First-principles data

AuNiSn4 in I-4m2 by SevenNet-l3i5 (machine-learned potential) (remark: without LO-TO splitting) => highest optical phonon frequency at Γ 198 cm⁻¹
Al3Cu3PtCo in P4mm, No. 99 by MACE-MPA-0 (machine-learned potential) (remark: without LO-TO splitting) => highest optical phonon frequency at Γ 336 cm⁻¹
Na2CdSiSe4 in I-42m by PET-MAD-S 1.6 (machine-learned potential) (remark: without LO-TO splitting) => highest optical phonon frequency at Γ 427 cm⁻¹
CrCu3Al2 in Cmmm by SevenNet-0 (machine-learned potential) (remark: without LO-TO splitting) => highest optical phonon frequency at Γ 296 cm⁻¹
NpIr2Si2 in P4/nmm, +0.75% uniaxial strain along [001] by GGA-PBEsol (remark: not the ground state; without LO-TO splitting) => highest optical phonon frequency at Γ 455 cm⁻¹
TiMnAgS4 in Imma, No. 74 by MACE-MPA-0 (machine-learned potential) (remark: without LO-TO splitting) => highest optical phonon frequency at Γ 343 cm⁻¹
α-niobium dioxide in I4_1/a, No. 88, at 1.5 GPa by HSE06 hybrid DFT (remark: without LO-TO splitting) => highest optical phonon frequency at Γ 842 cm⁻¹
Ti5VAlC3 in R3m by PET-OMat-S (machine-learned potential) (remark: without LO-TO splitting) => highest optical phonon frequency at Γ 675 cm⁻¹
Co4CdMg2O7 in R3m, No. 160 by MACE-MPA-0 (machine-learned potential) (remark: without LO-TO splitting) => highest optical phonon frequency at Γ 549 cm⁻¹
CoReSi in P-62m, No. 189 by MACE-MPA-0 (machine-learned potential) (remark: without LO-TO splitting) => highest optical phonon frequency at Γ 395 cm⁻¹
Hf5Ti3Ta6 in Pm by PET-OMat-S (machine-learned potential) (remark: without LO-TO splitting) => highest optical phonon frequency at Γ 206 cm⁻¹
Gd3O in P6322 by GGA-PBEsol (remark: without LO-TO splitting) => highest optical phonon frequency at Γ 299 cm⁻¹
Na2BiSbO4 in C2 by GGA-PBEsol (remark: without LO-TO splitting) => highest optical phonon frequency at Γ 564 cm⁻¹
SnNiLaGe2 in I4mm, No. 107 by SevenNet-l3i5 (machine-learned potential) (remark: without LO-TO splitting) => highest optical phonon frequency at Γ 255 cm⁻¹
Ti3Cu8 in C2/m, No. 12 by SevenNet-0 (machine-learned potential) (remark: without LO-TO splitting) => highest optical phonon frequency at Γ 247 cm⁻¹
La8AsP3Sb4 in I4/mmm, No. 139 by MACE-MPA-0 (machine-learned potential) (remark: without LO-TO splitting) => highest optical phonon frequency at Γ 200 cm⁻¹
zinc metastannate in P4/mbm, No. 127 by MACE-MPA-0 (machine-learned potential) (remark: without LO-TO splitting) => highest optical phonon frequency at Γ 883 cm⁻¹
CoIr2Pd2 in I4/mmm by MACE-MPA-0 (machine-learned potential) (remark: without LO-TO splitting) => highest optical phonon frequency at Γ 216 cm⁻¹
Zn2Ta3Zr in Fmm2, No. 42 by PET-OMAD-S (machine-learned potential) (remark: without LO-TO splitting) => highest optical phonon frequency at Γ 278 cm⁻¹
GaHf4S8 in F-43m, No. 216 by PET-OMat-S (machine-learned potential) (remark: without LO-TO splitting) => highest optical phonon frequency at Γ 323 cm⁻¹
Zr2LaNaO6 in R3, No. 146 by SevenNet-0+D3(BJ) (machine-learned potential) (remark: without LO-TO splitting) => highest optical phonon frequency at Γ 764 cm⁻¹
HgLi2SiSTe3 in Cm, No. 8 by GGA-PBEsol (remark: without LO-TO splitting) => highest optical phonon frequency at Γ 490 cm⁻¹
Ni2RuAlC in P4/mmm, No. 123 by GGA-PBEsol (remark: without LO-TO splitting) => highest optical phonon frequency at Γ 643 cm⁻¹
RePd12 in Im-3 by GFN1-xTB (tight binding) (remark: without LO-TO splitting) => highest optical phonon frequency at Γ 188 cm⁻¹